DFT results

Si2N2O in the amorphous state, reaction Si-N + CH3OH → Si-OCH3 + H-N of one molecule with one Si-N bond, lowest found in a search over such bonds
functional: PBE0-D3(BJ) on r2SCAN+rVV10 geometries
remark: barely checked against measurements; a learned potential made the glass; probably about 0.2 eV too low, to judge by coupled cluster on molecules; the attacked bond doesn't fully break
reaction barrier measured from the free molecule and the empty glass: 0.89 eV

In2O3 in the amorphous state, reaction In-O + H2 → In-H + H-O of one molecule with one In-O bond, at one 2.24 Å bond picked as typical, with the attacked In bonded to 6 O, and the leaving O to 4 In at angles of 97°, 99° and 111° to the bond
functional: r2SCAN+rVV10
remark: barely checked against measurements; a learned potential made the glass; probably about 0.2 eV too low, to judge by coupled cluster on molecules; the search is unsure in glasses with a metal; reducing the cations instead may be far more favourable
reaction barrier measured from the free molecule and the empty glass: 1.77 eV
activation energy relative to the molecule's lowest-energy state next to the bond: 0.38 eV

La2Si2O7 in the amorphous state, reaction Si-O + H2 → Si-H + H-O of one molecule with one Si-O bond, at one 1.64 Å bond picked for a low product, with the attacked Si bonded to 4 O, and the leaving O to 1 Si and 2 La at angles of 96° and 108° to the bond
functional: PBE0-D3(BJ) on r2SCAN+rVV10 geometries
remark: barely checked against measurements; a learned potential made the glass; other bonds change too; probably about 0.2 eV too low, to judge by coupled cluster on molecules; the search is unsure in glasses with a metal; the highest of 3 saddles; a higher saddle may lie on the way
reaction barrier measured from the free molecule and the empty glass: 1.39 eV

α-cristobalite SiO2(101) at a single-silanol coverage of 4.9 groups/nm², etch step (*NH)SiF3 + H2O(g) → *NH2 + SiF3(OH)(g) (H2O breaking the last Si-N back bond), 1.63 nm² cell
functional: RPBE//r2SCAN+rVV10
remark: r2SCAN+rVV10 missed its lab check on barriers; the reference surface relaxed to a lower form
TS energy relative to isolated reactants: 0.99 eV